At the r2SCAN+rVV10 level, hexagonal Ta5N6(0001) grown on hexagonal Ti(0001) shows an interface separation energy of 5.26 J/m2, a shortest interatomic distance across the interface of 2.07 Å and a contact potential difference of -0.70 eV. At the r2SCAN with HSE06 band edges level, CdSe(0001) covered by V3Ge (remark: this method failed its lab check) shows an n-type barrier height of -0.59 eV and a p-type barrier height of 2.01 eV. According to r2SCAN+rVV10 with HSE06 band edges, tetragonal Ti5Se4(100) on half-Heusler VFeSb(110) (remark: this method failed a lab check: a barrier's change between two metals on one substrate) has an n-type barrier height of 0.74 eV and a p-type barrier height of 0.71 eV. According to r2SCAN meta-GGA, crystalline Zr on amorphous HfSiO4 with 2 O/nm² between them (remark: a learned potential made the glass; this method failed its lab check) has a WF_eff of 3.915 eV. At the r2SCAN meta-GGA level, Al in place of Si at the interface of MoSi2(001) on Si(110) (1.59×10¹⁴ per cm²) (remark: the contact is strongly strained; an idealized interface; this method failed its lab check) shows a site energy when replacing silicon in the interior of MoSi2, with the main interface site taken as zero of 0.50 eV. At the r2SCAN+rVV10 with HSE06 band edges level, fcc Au(110) on M-LiTa3O8(110) (remark: this method failed a lab check: a barrier's change between two metals on one substrate) shows an n-type barrier height of 0.98 eV and a p-type barrier height of 3.92 eV. According to r2SCAN+rVV10, Pd(001) on CdF2(110) (fluorite structure) (remark: this method failed a lab check: a work of adhesion's change between two substrates) has a work of interfacial separation per unit area of 1.16 J/m2, a min(W_sep, 2γ_metal) of 1.16 J/m2 and a Young contact angle θY of 116 deg. At the r2SCAN meta-GGA level, YGa6 on AlSb(001) shows an interface energy per unit area of 0.21 J/m2. According to r2SCAN+rVV10, Pm-3m TmMg(110) on P-3m1 BaMg2Bi2(0001) (remark: this method failed a lab check: work of separation) has an interface separation energy of 1.21 J/m2. At the r2SCAN+rVV10 with HSE06 band edges level, a tetragonal ZrO2(101)/hexagonal Ba4Ta2O9(0001) heterostructure shows a valence band offset (ZrO2 relative to Ba4Ta2O9) of -3.87 eV and a conduction band offset (ZrO2 relative to Ba4Ta2O9) of -3.78 eV. At the r2SCAN meta-GGA level, diamond(110) covered by Al shows an interface energy per unit area of 2.98 J/m2. According to r2SCAN meta-GGA, the AgZr/a-Al2O3 interface (remark: a learned potential made the glass) has a vacuum work function of the separated metal slab of 3.666 eV and a work of separation W_sep without relaxation of 1.732 J/m2. At the HSE06+SOC level, the AlAs/In0.5Ga0.5As0.3125P0.6875 heterojunction grown on AlAs(001) shows a conduction band offset (In0.5Ga0.5As0.3125P0.6875 relative to AlAs) of -0.114 eV, a valence band offset (AlAs relative to In0.5Ga0.5As0.3125P0.6875) of -0.351 eV, a calculated Eg(AlAs) of 1.992 eV and a calculated Eg(In0.5Ga0.5As0.3125P0.6875) of 1.527 eV. At the r2SCAN+rVV10 with HSE06 band edges level, a zircon-type ZrSiO4(100)/tetragonal BaS3(100) heterostructure shows a valence band offset (ZrSiO4 relative to BaS3) of -3.05 eV and a conduction band offset (ZrSiO4 relative to BaS3) of 0.99 eV. At the r2SCAN meta-GGA level, InAs(001) covered by YAg shows an interface energy per unit area of -1.35 J/m2. According to r2SCAN+rVV10, bcc Nb(100) grown on monoclinic HfZrO4(001) [ferroelectric hafnia (100)] has a shortest interatomic distance across the interface of 2.10 Å and an interfacial dipole of -0.19 eV. According to r2SCAN+rVV10, rhombohedral Al6Ge5(11-20) grown on rhombohedral YOF(0001) has an interface separation energy of 0.48 J/m2, a shortest interatomic distance across the interface of 1.85 Å and an interfacial dipole of 1.59 eV. According to r2SCAN+rVV10, tetragonal WSi2(001) grown on M-LiTa3O8(010) has a shortest interatomic distance across the interface of 1.70 Å and an interfacial dipole of 0.16 eV. According to r2SCAN meta-GGA, the crystalline Mo/a-Al2O3 interface, interfacial oxygen 2 nm⁻² (remark: a learned potential made the glass; this method failed its lab check) has a WF_eff of 4.348 eV. At the HSE06 hybrid DFT level, ErAs(001)//GaAs(001) interface (As-terminated), Si_Ga substitutional (1.56×10¹⁴ cm⁻²) (remark: a nearly equal site gives another shift; the reference site may not be converged; a lone dopant may differ; an idealized interface; the same calculation in r2SCAN failed its lab check on Si and Ge) shows an E(solute at interface) − E(solute in bulk GaAs) of -1.10 eV. According to r2SCAN+rVV10, Fm-3m NbN(100) on Fd-3m Si(100) has a shortest interatomic distance across the interface of 1.80 Å and an interfacial dipole of -1.87 eV. At the r2SCAN+rVV10 level, cubic HfN(100) grown on fcc Au(100) shows an interface separation energy of 2.51 J/m2, a shortest interatomic distance across the interface of 2.74 Å and a contact potential difference of -2.99 eV. At the r2SCAN+rVV10 level, I41/a CaZnF4(001) on Fm-3m Xe(111) shows an interface separation energy of 0.16 J/m2, a shortest interatomic distance across the interface of 3.48 Å and an interfacial dipole of 0.12 eV. At the r2SCAN+rVV10 with HSE06 band edges level, rhombohedral Ni3Se2(01-12) on ferroelectric orthorhombic HfO2(110) (remark: this method failed a lab check: a barrier's change between two metals on one substrate) shows an n-type barrier height of 3.29 eV and a p-type barrier height of 2.75 eV.